DFT results

vacuum-separated Hf$_{0.5}$Zr$_{0.5}$O$_2$ (111) slab containing 2 cation planes and constructed from the nonpolar orthorhombic structure (space group Pbcn), indices based on a 4.9 × 5.7 × 5.2 Å unit cell, layered Hf/Zr ordering, bare surfaces by HSE06 on r2SCAN+rVV10 geometries (remark: not checked against measurements; the film left that phase as it relaxed, and what it became depends on the search) => slab energy in excess of the bulk crystal divided by the total area of both surfaces 1.207 J/m², energy difference E − E$_m$ (m: bulk monoclinic P21/c phase) 995.0 meV per cation, absolute difference in E$_{vac}$ between the top and bottom surfaces 0.01 eV